crystal, symmetry, method, result
CsSiHSe, "P2_1/m, monoclinic", HSE, calculated lowest direct bandgap 1.45 eV
"InSe with 20% GaSe, doped with 10^17 cm⁻³ Cd, grown at 325 °C with anion share 0.6", -, r2SCAN, log₁₀ of the hole density in cm⁻³ 16.91; log10 of the compensating charge density in cm⁻³ 14.04; dopant supersaturation 0.180 eV